Formula  Space group  Theory  Result  observed
tetragonal promethium tantalum nitride (Pm₃Ta₂N₆)  #139  r²SCAN  crystal density 9.22 g/cm^3; signed distance to the hull of all other phases (positive above) -97 meV/atom; DOS at EF 0.12 per eV per atom  -
rhombohedral lithium cadmium indium fluoride (LiCdInF₆)  #146  r²SCAN  crystal density 4.66 g/cm^3; atomisation energy per atom 3.85 eV atom⁻¹  -
Gd4Mg2Ni2Ag  Cmmm  r²SCAN  crystal density 6.82 g/cm^3; atomisation energy per atom 3.74 eV atom⁻¹; DOS at EF 0.874 per eV per atom  -
Er2Mo2C3  C2/m  r²SCAN  crystal density 9.24 g/cm^3; signed distance to the hull of all other phases (positive above) -87 meV/atom; DOS at EF 0.22 per eV per atom  -
trigonal Sr-Ca compound Sr₄Ca₅  #164  r2SCAN+rVV10  crystal density 2.10 g/cm^3; signed distance to the hull of all other phases (positive above) 21 meV/atom; atomisation energy per atom 2.08 eV atom⁻¹; DOS at EF 0.74 per eV per atom  -
rhombohedral K₂RuSbO₆  #148  r²SCAN  crystal density 4.40 g/cm^3; atomisation energy per atom 4.35 eV atom⁻¹  -
tetragonal Ti-Nb-Mo compound TiNbMo  #129  r²SCAN  crystal density 7.79 g/cm^3; signed distance to the hull of all other phases (positive above) -11 meV/atom; atomisation energy per atom 5.66 eV atom⁻¹; DOS at EF 0.94 per eV per atom  -
Sc4Rh3Ge4  C2/m  r²SCAN  crystal density 6.92 g/cm^3; signed distance to the hull of all other phases (positive above) 31 meV/atom; atomisation energy per atom 5.35 eV atom⁻¹; DOS at EF 0.59 per eV per atom  -
NaMn2Cd2P3  R3m  r2SCAN+rVV10  crystal density 4.55 g/cm^3; signed distance to the hull of all other phases (positive above) 70 meV/atom; atomisation energy per atom 3.06 eV atom⁻¹  -
trigonal mercury indium selenide (HgIn₂Se₄)  #156  r2SCAN+rVV10  crystal density 6.32 g/cm^3; signed distance to the hull of all other phases (positive above) 77 meV/atom; atomisation energy per atom 2.90 eV atom⁻¹; DOS at EF 0.06 per eV per atom  HgIn2Se4 (defect chalcopyrite, I-4): density = 6.3 g/cm³
rhombohedral gallium aluminum chromium oxide (GaAl₂CrO₆)  #146  r2SCAN+U  crystal density 4.96 g/cm^3  -
orthorhombic SrS₂O₇  #31  r2SCAN+rVV10  crystal density 3.62 g/cm^3; signed distance to the hull of all other phases (positive above) 61 meV/atom; atomisation energy per atom 4.73 eV atom⁻¹  -
rhombohedral gold rhodium oxide (AuRhO₂)  #166  r²SCAN  crystal density 10.85 g/cm^3; signed distance to the hull of all other phases (positive above) 57 meV/atom; atomisation energy per atom 4.30 eV atom⁻¹  -
monoclinic Rb₂GdGaSi₄O₁₂  #15  r²SCAN  crystal density 3.78 g/cm^3; signed distance to the hull of all other phases (positive above) -21 meV/atom; atomisation energy per atom 6.00 eV atom⁻¹  -
LuOCl  R-3m  r2SCAN+rVV10  crystal density 6.93 g/cm^3; signed distance to the hull of all other phases (positive above) -114 meV/atom; atomisation energy per atom 6.37 eV atom⁻¹  -
tetragonal Y-Mg-Rh-Bi compound Y₂Mg₃Rh₈Bi₃  #123  r²SCAN  crystal density 10.17 g/cm^3; atomisation energy per atom 4.48 eV atom⁻¹; DOS at EF 0.37 per eV per atom  -
Cu3Ti2F14  P-1  r2SCAN+U  crystal density 2.99 g/cm^3  -
Y3Ni2  C2/m  r²SCAN  crystal density 5.62 g/cm^3; signed distance to the hull of all other phases (positive above) 5 meV/atom; atomisation energy per atom 4.63 eV atom⁻¹; DOS at EF 0.80 per eV per atom  Y3Ni2 (P41212): density = 5.52 g/cm³ (X-ray density, X-ray diffraction)
4H-SrMnO3  P63/mmc  PBE  crystal density 5.34 g/cm^3; signed distance to the hull of all other phases (positive above) -20 meV/atom; atomisation energy per atom 5.28 eV atom⁻¹  -
trigonal titanium tantalum cobalt germanide (Ti₂TaCo₆Ge₃)  #164  r²SCAN  crystal density 9.38 g/cm^3; signed distance to the hull of all other phases (positive above) 37 meV/atom; atomisation energy per atom 5.19 eV atom⁻¹; DOS at EF 0.13 per eV per atom  -
trigonal Co-Ni-Cu-Al compound CoNi₂CuAl₂  #164  r²SCAN  crystal density 7.10 g/cm^3; signed distance to the hull of all other phases (positive above) 39 meV/atom; atomisation energy per atom 4.60 eV atom⁻¹; DOS at EF 0.33 per eV per atom  -
NaGe2VO6  C2/c  r2SCAN+U  crystal density 4.52 g/cm^3; signed distance to the hull of all other phases (positive above) -21 meV/atom  -
cubic thallium palladium ruthenium chloride (Tl₂PdRuCl₆)  #225  r2SCAN+rVV10  crystal density 5.83 g/cm^3; atomisation energy per atom 3.23 eV atom⁻¹; DOS at EF 0.557 per eV per atom  -
monoclinic Na₂SbO₃  #12  r²SCAN  crystal density 4.80 g/cm^3; signed distance to the hull of all other phases (positive above) 137 meV/atom; atomisation energy per atom 3.83 eV atom⁻¹  -
CaYIr3Al  P-6m2  r²SCAN  crystal density 11.44 g/cm^3; signed distance to the hull of all other phases (positive above) -3 meV/atom; DOS at EF 0.81 per eV per atom  -
vacancy-ordered double perovskite K₂PdCl₆  #225  r2SCAN+rVV10  crystal density 2.97 g/cm^3; signed distance to the hull of all other phases (positive above) -117 meV/atom; atomisation energy per atom 3.04 eV atom⁻¹  -
Lu2HgTiO6  R3  r²SCAN  crystal density 8.65 g/cm^3; atomisation energy per atom 6.04 eV atom⁻¹  -
tetragonal cesium mercury platinum fluoride (Cs₂HgPtF₆)  #139  r2SCAN+rVV10  crystal density 6.61 g/cm^3; signed distance to the hull of all other phases (positive above) 105 meV/atom; atomisation energy per atom 3.49 eV atom⁻¹  -
rhombohedral manganese nickel germanide (Mn₂Ni₃Ge)  #166  r²SCAN  crystal density 7.92 g/cm^3; atomisation energy per atom 4.35 eV atom⁻¹; DOS at EF 0.62 per eV per atom  -
cubic rhenium oxide (ReO₂)  #225  PBE  crystal density 12.33 g/cm^3; signed distance to the hull of all other phases (positive above) 525 meV/atom; atomisation energy per atom 5.66 eV atom⁻¹; DOS at EF 0.81 per eV per atom  ReO2 (phase not stated): density = 11.4 g/cm³ (298 K)
tetragonal lutetium indium hydride (Lu₂InH)  #119  PBE  crystal density 9.52 g/cm^3; signed distance to the hull of all other phases (positive above) -18 meV/atom; atomisation energy per atom 3.72 eV atom⁻¹; DOS at EF 0.53 per eV per atom  -
L10 MnPd  #123  r²SCAN  crystal density 9.12 g/cm^3; signed distance to the hull of all other phases (positive above) -82 meV/atom; atomisation energy per atom 4.21 eV atom⁻¹; DOS at EF 0.11 per eV per atom  -